Computed values

rev-vdW-DF2 gives the band of the Si-O stretch of OH bonded to Si (mixed with the motion of the slab's own bonds; the higher in wavenumber of 2 such; 2 modes per cell) at the reacting site after the step O-H* + SiMe3(NC4H8) → O-SiMe2(NC4H8)* + CH4 on alpha-cristobalite SiO2 (101) surface carrying 4.9 × 10¹⁴ single silanols/cm² (1.6 nm² cell) (remark: not checked against measurements; the product may have lower forms) an infrared intensity per cell for polarization perpendicular to the surface of 27 km/mol.
BEEF-vdW on rev-vdW-DF2 geometries predicts that an ordered monolayer of the thiol C2H6S (R-SH → RS* + ½ H2, R = ethyl) on bare Al(111) (4.84 molecules per nm², 1 per cell) (remark: not checked against measurements) has a substrate work function before coating of 4.32 eV.
HISS gives C on O's site next to interstitial H in HfZrO4 (Pc) (on the O site with 1 Hf + 2 Zr neighbours at a mean 2.11 Å, net spin 0 μB at charge +3 and 1 μB at charge +2, in a metastable form at charge +2) (remark: it has rearranged away from the named sites; one charge is never the lowest (negative U); this method missed its lab check) a (2+/3+) thermodynamic transition level above the valence band edge of 3.69 eV and a (2+/3+) thermodynamic transition level below the conduction band edge of 2.81 eV.
LAK on r²SCAN+rVV10 geometries gives MoTe2 (2H polytype, P63/mmc) containing 5.4×10²⁰ Se atoms per cm³ on 2.08% of its Te lattice sites (bulk layered crystal, periodic array of neutral dopants, at the undoped r2SCAN+rVV10 lattice, no spin-orbit coupling) (remark: the same calculation in HSE06 missed its lab check) a computed change in Eg with doping (host-like valence edge to host-like conduction edge) of 0.000 eV.
G0W0@ωB97X-D3(BJ)//ωB97X-D3(BJ) predicts that gaseous RhBr4 (name: rhodium tetrabromide) (remark: not checked against measurements) has an EB of occupied level 7 (numbered from the HOMO, degenerate levels grouped) of 11.3 eV, an EB of occupied level 8 (numbered from the HOMO, degenerate levels grouped) of 11.6 eV, an EB of occupied level 9 (numbered from the HOMO, degenerate levels grouped) of 11.9 eV, an EB of occupied level 10 (numbered from the HOMO, degenerate levels grouped) of 12.2 eV, an EB of occupied level 11 (numbered from the HOMO, degenerate levels grouped) of 12.8 eV and an EB of occupied level 12 (numbered from the HOMO, degenerate levels grouped) of 13.2 eV.
DFT-r2SCAN gives an O atom (bonded to 3 Ga at 1.85 to 1.96 Å) (the higher in coupling of 2 such) in a-InGaO (In:Ga = 1:2) (defect-free, quenched sample 4) (remark: such values missed their lab check; a learned potential made the glass) a ¹⁷O quadrupolar coupling constant C_Q of 5.69 MHz and an asymmetry parameter of the nuclear quadrupole interaction of 0.14.
PBEsol ΔSCF on r²SCAN geometries gives C incorporated on the B sublattice (C_B) in h-BN (P63/mmc) (at the measured lattice, charge -1, atom: B with 3 N at 1.43 to 1.46 Å, 2.5 Å from the defect) (remark: such values missed their lab check, which had only other elements) a ΔBE(B 1s) vs. defect-free bulk of -1.70 eV.
DD-r²SCAN predicts that a complex of Al at a substitutional site and Ga at a substitutional site (Al_Si–Ga_Si) in diamond cubic Si (Fd-3m) (net spin 1 μB at charge -1 and 0 μB at charge -2) (remark: the pair isn't bound at some charges; such values missed their lab check) has a vertical photoionization energy for electron emission from charge state -2 of 0.40 eV and a vertical emission energy for radiative hole capture at charge state -2 of 0.75 eV.
TASK predicts that a Si vacancy with N in place of C beside it near the interface of nitrided SiO2 on the polar faces of 4H-SiC (3.2 Å into the 4H-SiC from interface 1, the Si face, (0001), of 4H-SiC against nitrided SiO2) (remark: one site in one model; the defect moves or rebonds away from this site; includes a wider rearrangement of the stack; its rebonding leaves an atom further out short of a bond; the same calculation in HSE06 missed its lab check) has an Et − Ev (+3/+2), 4H-SiC of 0.12 eV and an Et − Ev (+2/+1), 4H-SiC of 0.13 eV.
DFT-HSE06 predicts that Er on Al's site in Al2SbAs (P-4m2) (an ordered alloy) has a sole stable charge state of 0.00 e.
HSE06 ΔSCF on r²SCAN geometries predicts that an O atom (neighbours Zn at 1.97 Å (which has 4 O), In at 2.04 Å (6 O), In at 2.09 Å (5 O)) in amorphous InGaZnO_x (In/Ga/Zn molar ratio 2/1/2) (defect-free, quenched sample 6) (remark: not checked against measurements; a learned potential made the glass) has a ΔEB(O 1s) with respect to the pristine-film O average of -0.77 eV.
PBEsol ΔSCF on r²SCAN geometries gives a complex of Na incorporated on the Zn sublattice and a S monovacancy (Na_Zn–V_S) in zincblende ZnS (F-43m) (charge +1, atom: S with 3 Zn at 2.28 to 2.30 Å and 1 Na at 2.63 Å, 2.6 Å from the defect) (remark: such values missed their lab check, which had only other elements) a ΔBE(S 2p) vs. defect-free bulk of -0.27 eV.
HSE06 on r²SCAN geometries gives an O atom (bonded to 2 Ga and 1 Zn; 3.84 Å from the defect) (the higher in coupling of 2 such) at interstitial H (charge +1; as a hydroxyl; nearest metals Ga at 2.4 Å, Ga at 2.5 Å, Ga at 2.9 Å, Ga at 3.0 Å and Ga at 3.0 Å) in a-GaZnO (Ga:Zn = 5:1) (remark: such values missed their lab check; a learned potential made the glass) a ¹⁷O quadrupolar coupling constant C_Q of 5.81 MHz.
PBE0-D3(BJ)/SMD//B3LYP-D4 predicts that the aqueous cleavage of the Si-Ge bond of SiH2(GeH3)-GeH3 (a cluster model of SiGe) by F⁻ (4 further explicit waters, etchant at 1 mol/L, associative path) (remark: this method missed its lab check; the change with temperature is unreliable; ωB97M-V's barriers for Ge and SiGe are far above those from measured etch rates) has a log10 of the Eyring rate constant per bond (s⁻¹) at 80 °C and 1 M etchant of -1.1.
r²SCAN+rVV10 on r²SCAN geometries predicts that interstitial Ni in amorphous As2Se3 (charge 0, mean over cells' lowest sites) (remark: not checked against measurements; a learned potential made the glass; the guest binds to a flaw of the glass in some cells) has a dissolution energy relative to bulk Ni of -0.41 eV and an E_sol (ref. free Ni atom) of -5.26 eV.
HSE06 ΔSCF predicts that a Ga atom (bonded to 1 O at 1.91 Å and 3 N at 1.93 to 1.97 Å; 3.5 Å from the defect's centre; 0.9 Å into the Al0.25Ga0.75N from the interface at the Ga face (0001) of Al0.25Ga0.75N) at interstitial H (charge +1; 0.7 Å into the amorphous Al2O3 from the interface at the Ga face (0001) of Al0.25Ga0.75N) in a stack of Al2O3/Al0.25Ga0.75N(0001) (remark: atoms' shifts narrowly missed their lab check; one small model of the interface; the glass has partly ordered; a bond of the stack has broken) has a Ga 2p CLS vs. the mean BE in the defect-free Al0.25Ga0.75N interior of 0.84 eV.
DFT-r2SCAN gives the Ta impurity in a Σ5(001) twist boundary of FCC Ir (1.35 solute atoms per nm²) (remark: this method missed its lab check) a segregation energy at the most stable site, relative to the most stable site in bulk Ir (negative = bound) of -0.24 eV.
LAK ΔSCF on r²SCAN geometries gives a Zn atom (neighbours O at 1.99, 2.05, 2.06 and 2.07 Å; H at 1.82 Å; nearest metal Zn at 2.89 Å; 1.82 Å from the defect) at interstitial H (charge -1; as H on metal; nearest metals Zn at 1.8 Å, In at 2.0 Å, Zn at 2.8 Å, Zn at 3.0 Å and In at 3.0 Å) in a-InZnO (In:Zn = 1:2) (remark: not checked against measurements; a learned potential made the glass; usually not the lowest form at this charge; without the cell's charged background, about 0.2 eV higher per unit of positive charge) a ΔEB(Zn 2p) with respect to the pristine-film Zn average of -0.32 eV.
DFT-PBEsol predicts that wurtzite ZnO with Na on 8.33% of the cation sites and Al on 8.33% of the cation sites (stress-free, one quasi-random Zn40Na4Al4O48 cell, lowest unconstrained path found for polarization reversal in 48 formula units) (remark: not checked against measurements) has a barrier height for polarization switching of 47.2 meV per formula unit.
RPBE//rev-vdW-DF2 gives the reaction N2H4* → NH2NH* + H* on Rh(111) precovered with 9.9 CO per nm² (1.01 nm² cell) (remark: any barrier to entering the layer is left out) a transition-state energy referenced to the vapour-phase reactant of 1.07 eV.
r²SCAN on HSE06 geometries predicts that a complex of Mg incorporated on the Hf sublattice and Ti incorporated on the Hf sublattice (Mg_Hf–Ti_Hf) in monoclinic HfO2 (charge -1, spin 1/2, about C1 symmetry, nucleus: Hf with 7 O at 2.03 to 2.23 Å, 2.17 Å from the atom with the most spin) (remark: this charge is never the stable one) has a spin density integrated over the atom's Voronoi cell of -0.012 electrons.
DFT-r2SCAN gives B bound to a monovacancy in Au (Fm-3m) (remark: not checked against measurements) a log₁₀ cv for 50% B trapping at 100 °C (cv in vacancies per host atom) of -3.1, a log₁₀ cv for 50% B trapping at 400 °C (cv in vacancies per host atom) of -2.0 and a log₁₀ cv for 50% B trapping at 800 °C (cv in vacancies per host atom) of -1.6.
rev-vdW-DF2 on r²SCAN+rVV10 geometries predicts that the reaction La-O + NH3 → La-NH2 + H-O of one molecule with one La-O bond in amorphous La2Hf2O7 (at one 2.43 Å bond picked for a low transition state, with the attacked La bonded to 5 O, and the leaving O to 1 Hf and 2 La at angles of 118° and 129° to the bond) (remark: the same calculation in r2SCAN+rVV10 missed its lab check on reaction energies; a learned potential made the glass; other bonds change too; the search is unsure in glasses with a metal; the attacked bond doesn't fully break) has a ΔE_rxn (vs. free molecule + empty glass, negative = favourable) of 0.31 eV.
PBE0-D3(BJ)/SMD//B3LYP-D4 gives HCl attack on an AlCl2(H2O)-PH2 cluster representing AlP with Al–P bond rupture in aqueous medium (3 further explicit waters, etchant at 1 mol/L, its parts already together, a path on which the metal first binds the new group) (remark: this method missed its lab check; includes the metal's uptake of water; the metal may hold too few waters) a free energy of the pre-reaction complex with respect to the isolated reactants at 25 °C of -3.0 kJ/mol, a Gibbs energy at 25 °C of the hydrogen-transfer transition state TS1 with respect to the infinitely separated reactants of 6.0 kJ/mol, a Gibbs free energy of Int-1 referenced to reactants at infinite separation, bond whole, no new group besides water on the metal, T = 25 °C of -85.9 kJ/mol, a Gibbs free energy of TS2 (Al–Cl bond formation) relative to the separated reactants at 25 °C of -35.4 kJ/mol, a G_rel of intermediate 2 after coordination of a new non-water ligand to the metal and before bond cleavage (25 °C, reference: separated reactants) of -63.6 kJ/mol and a ΔG(TS3, Al–P cleavage) vs. separated reactants at 25 °C of -57.8 kJ/mol.